* Ag2LiCl3 in Fmmm: r2SCAN median energy of the optical transitions 8.728 eV
* Al5P2As3 in I-4m2, at 2 GPa: RS-DDH median energy of the optical transitions 5.623 eV
* As4PbS8 in F-43m, under 4.5 GPa: TASK (remark: doubtful: so small a gap may close between the k-points) median energy of the optical transitions 4.038 eV
* CdCu2SiSe4 in I-42m: r2SCAN median energy of the optical transitions 4.560 eV
* 4H-SnS2 in P63mc, +2% uniaxial strain along [11-20]: r2SCAN median energy of the optical transitions 5.900 eV
* TiPbGeO5 in C2/c, under 4 GPa: r2SCAN median energy of the optical transitions 6.718 eV
* Bi2Sr2O7 in C2/m: r2SCAN median energy of the optical transitions 6.088 eV
* α-PbO2-type SnO2 in Pbcn, +2.4% uniaxial strain along [001]: r2SCAN median energy of the optical transitions 9.422 eV, energy relative to the unstrained cell 4.938 meV/atom, uniaxial stress, positive in tension 5.720 GPa
* HfZrSi2C4 in P3m1: HSE06+BSE median energy of the optical transitions 4.323 eV
* HfSi3C4 in Amm2, chemically ordered, Amm2: M06-HF median energy of the optical transitions 11.71 eV
* Al4CO4 in Cmc21, -1% uniaxial strain along [100]: PBEsol median energy of the optical transitions 8.814 eV, energy relative to the unstrained cell 0.858 meV/atom, uniaxial stress, positive in tension -2.119 GPa
* Ti2PbSr3O9 in P-3m1: PBEsol median energy of the optical transitions 6.260 eV, hole mass (harmonic mean over directions) 1.128 m_e
* orthorhombic perovskite ScYO3: v2-sregTM median energy of the optical transitions 8.317 eV
* Ag3Na3As2 in R-3m, fixed Na3Ag3Sb2 cell: Hartree-Fock median energy of the optical transitions 8.199 eV
* AlLiSe2 in Aem2: LDA median energy of the optical transitions 5.800 eV, energy relative to the I-42d order 49.51 meV/atom
* BeHgMg2Te4 in P3m1: r2SCAN median energy of the optical transitions 5.008 eV
* Ga2Al2NAs3 in P-4m2, +2.25% biaxial strain in the (001) plane: PBEsol median energy of the optical transitions 4.059 eV, energy relative to the unstrained cell 7.514 meV/atom, mean in-plane stress, positive in tension 2.699 GPa
* CaHF in F-43m: WC median energy of the optical transitions 8.326 eV
* Rb2TlCl5 in I4mm, on the lattice of Cs2TlCl5: r2SCAN median energy of the optical transitions 9.012 eV
* GaIn5P3Sb3 in Pmm2: r2SCAN median energy of the optical transitions 3.688 eV
* SbOCl in P4/nmm, fixed SbOBr cell: r²SCAN+D4 median energy of the optical transitions 5.951 eV
* β-SnS in Cmcm, [010] axis strained uniaxially by -1.6%: rev-vdW-DF2 median energy of the optical transitions 2.430 eV, energy relative to the unstrained cell 1.226 meV/atom, uniaxial stress, positive in tension -0.969 GPa
* 2H-WTe2, under 3 GPa: DD-RSH-CAM median energy of the optical transitions 3.955 eV
* SiSe2 in P-3m1: LDA median energy of the optical transitions 4.631 eV
* CdPb3Se4 in Amm2, under 3 GPa: r²SCAN+rVV10 median energy of the optical transitions 3.054 eV
* AuCl3 in P21/c, +2.25% biaxial strain in the (001) plane: rev-vdW-DF2 median energy of the optical transitions 3.876 eV, energy relative to the unstrained cell 0.667 meV/atom, mean in-plane stress, positive in tension 0.285 GPa
* CaNaAs in F-43m: r2SCAN median energy of the optical transitions 4.398 eV
* Al4Ga2As3Sb3 in P3m1: r²SCAN+D3(BJ) median energy of the optical transitions 4.151 eV
* In3GaP3As in Cm: PBEsol median energy of the optical transitions 3.667 eV
* NaRbPo in P4/nmm: HSE06+BSE median energy of the optical transitions 3.672 eV
* Mo3WS2Se6 in P3m1: HLE17 median energy of the optical transitions 3.471 eV
* CBrN in I4mm, under 2 GPa: r2SCAN median energy of the optical transitions 8.562 eV